cesium fluorosilicate (Cs₂SiF₆) [Fm3̄m, No. 225] ((111)-plane biaxial strain: -2%) was studied in GW (G0W0@PBEsol), where its computed E_gap equals 10.83 eV. Pd₆AuAg [P4/mmm, No. 123] was studied in PBEsol+DMFT, where its computed E_gap equals 0.00 eV. LaCuGeI [R3̄m, No. 166] was studied in HSE06+D3(BJ), where its computed E_gap equals 0.00 eV. Within r2SCAN-L, ScTaRu [Pmmm, No. 47] (constrained to the HfScRu lattice) is found to have a computed E_gap of 0.00 eV. Within DFT-HSE06, MnRh5Cu2 [I4/mmm] (-0.8% biaxial strain in the (100) plane) is found to have a computed E_gap of 0.00 eV. Within r2SCANh, Ruddlesden–Popper Ba₃Hf₂S₇ [I4/mmm, No. 139] is found to have a computed E_gap of 1.56 eV. Within DFT-PBEsol, Sr3Al2In4 [C2/m] is found to have a computed E_gap of 0.00 eV. tellurium dioxide (TeO₂) [C2/c, No. 15] (applied [100]–[010] shear of +4.5%) was studied in HSE06+D3, where its computed E_gap equals 3.85 eV. In experiments on unstrained TeO2 (α, P41212), the optical gap is 3.75 eV.